vdW-DF predicts that Zn_Ga in CuAu-I ordered In0.5Ga0.5As (1 of 8 replaced) (remark: doubtful: it includes the strain energy of another functional's geometry) has a substitution energy of 0.74 eV.

SevenNet-l3i5 (machine-learned potential) gives Ba_Rb in ordered Cs0.5Rb0.5Cl (P4/mmm) (+2% biaxial strain in the (001) plane, 1/8 doping) a substitution energy of -2.00 eV.

r2SCAN predicts that Se_S (next to 3 Cd and 1 Hg) in ordered Cd0.5Hg0.5S (R3m) (1 of 14 replaced) has a substitution energy of 0.07 eV.

SevenNet-l3i5 (machine-learned potential) gives Sc_Ca in cubic perovskite calcium metastannate (Pm-3m) (1 of 8 replaced) a substitution energy of 1.52 eV.

PW91 predicts that Zn_Cu (6-fold site) in Ti4Cu2O (F-43m) (1 of 8 replaced) (remark: doubtful: it includes the strain energy of another functional's geometry) has a substitution energy of -0.30 eV.

MACE-MPA-0 (machine-learned potential) gives Ni_Fe (site 2 of 2) in Fe6PtPd (P4/mmm) (1 of 24 replaced) a substitution energy of -0.29 eV.

r2SCAN predicts that In substituting for Ge in GeSn7 (P-43m) (1 in 4) (remark: doubtful: it includes the strain energy of another functional's geometry) has a substitution energy of -0.31 eV.

PET-OMat-S+D3(BJ) (machine-learned potential) predicts that Sn substituting for Al in AlGa3O6 (R3) (1 in 4) has a substitution energy of 4.87 eV.

LDA gives Mn_Si (site 2 of 2) in ordered Ge0.75Si0.25 (P3m1) (1 of 8 replaced) (remark: doubtful: it includes the strain energy of another functional's geometry) a substitution energy of 2.24 eV.

SevenNet-0 (machine-learned potential) predicts that Sn substituting for Pd in L12 ScPd3 (Pm-3m) (1 in 24) has a substitution energy of 0.05 eV.

r2SCAN+D3(BJ) gives Br_Se in BiCuSeO (P4/nmm) (1 of 8 replaced) (remark: doubtful: it includes the strain energy of another functional's geometry) a substitution energy of 0.41 eV.

PBE predicts that Zr_Ta in TaNbO5 (Pm) (1 of 4 replaced) (remark: doubtful) has a substitution energy of 0.69 eV.

SevenNet-l3i5+D3(BJ) (machine-learned potential) predicts that Sb_Te (next to 3 Mo) in WMoS2Te2 (P3m1) (1 of 8 replaced) has a substitution energy of 0.26 eV.

PBEsol gives Sn substituting for Ga in Ag2InGaTe4 (I-4) (1 in 5) a substitution energy of 0.86 eV.

SevenNet-0 (machine-learned potential) predicts that Sb_V in WVS3Se (P3m1) (1 of 4 replaced) (remark: doubtful: it includes the strain energy of another functional's geometry) has a substitution energy of 2.82 eV.

PET-OMat-S (machine-learned potential) predicts that Ga substituting for Pb in rock-salt PbSe (Fm-3m) (1 in 16) has a substitution energy of 0.80 eV.

r2SCAN predicts that Hf_Y in YGe3 (C2/c) (1 of 8 replaced) has a substitution energy of 0.99 eV.

PET-OMat-S (machine-learned potential) predicts that Cl substituting for Se (next to 3 In) in In3GaSe2S2 (R3m) (1 in 8) (remark: doubtful: it includes the strain energy of another functional's geometry) has a substitution energy of -0.21 eV.

PET-MAD-S 1.6 (machine-learned potential) predicts that Ge_Si (site 2 of 2) in TaTi3Si4 (Pmmm) (1 of 16 replaced) has a substitution energy of 0.16 eV.

LDA predicts that Nb_Ta in tantalum monophosphide (I41md) (1 of 18 replaced) (remark: doubtful: it includes the strain energy of another functional's geometry) has a substitution energy of -0.16 eV.

LDA gives Cl_S in RbLiS (P4/nmm) (1 of 8 replaced) (remark: doubtful: it includes the strain energy of another functional's geometry) a substitution energy of 0.54 eV.

SevenNet-l3i5 (machine-learned potential) predicts that Bi_Cd (site 3 of 3) in ordered Cd0.6Hg0.4Te (Cm) (1 of 9 replaced) has a substitution energy of 1.22 eV.

PBE gives Ta_Hf (next to 6 C) in Hf4C3N (Pm-3m) (1 of 16 replaced) (remark: doubtful) a substitution energy of 0.50 eV.

PBE predicts that Cu_Ni in PtNiSi2 (Pmc21) (1 of 8 replaced) has a substitution energy of 1.35 eV.

PBEsol gives Ga substituting for Si in 2H-SiC (P63mc) (1 in 18) a substitution energy of 2.57 eV.

PBEsol predicts that Cd substituting for In (site 2 of 2) in In2GaSb3 (P3m1) (1 in 8) has a substitution energy of 0.38 eV.

r2SCAN+D3(BJ) predicts that Bi_Sn (site 2 of 3) in Sn3S2Se4 (P3m1) (1 of 12 replaced) has a substitution energy of 1.14 eV.

PBE gives Cd_Al in PtCuAl4 (I422) (1 of 16 replaced) a substitution energy of 0.78 eV.

PBEsol gives ruthenium-site vanadium in Sr2RuSnO6 (I4/m) (1 of 4 replaced) a substitution energy of -4.81 eV.

RPBE gives Bi_Ge in GeSi4C (P3m1) (1 of 4 replaced) (remark: doubtful: it includes the strain energy of another functional's geometry) a substitution energy of 2.36 eV.

PBEsol gives Si_Al in AlBN2 (P3m1) (1 of 9 replaced) a substitution energy of 2.21 eV.

WC predicts that Sb_Ti in SnTi2O6 (C2) (1 of 8 replaced) (remark: doubtful: it includes the strain energy of another functional's geometry) has a substitution energy of 7.28 eV.